With GW (G₀W₀@PBE), we obtain for antifluorite lithium selenide [Fm-3m] (+1.5% biaxial strain in the (110) plane, other dimensions held) a calculated bandgap energy of 4.51 eV.
With PW91, we obtain for Mg3SSe2 [I-4m2] a calculated direct gap Eg,dir of 2.677 eV.
With PBE+D3(BJ), we obtain for SiSSe [P3m1] (+2.25% shear strain between [1-100] and [0001]) a lowest optical-branch frequency at the BZ center (negative for an imaginary mode) of 177.3 cm-1, an average high-frequency dielectric constant of 8.597 and an isotropically averaged refractive index n(λ → ∞) of 2.932.
Calculations on beta-BiPd with GGA-PBE yield an E_f of -0.29 eV/atom.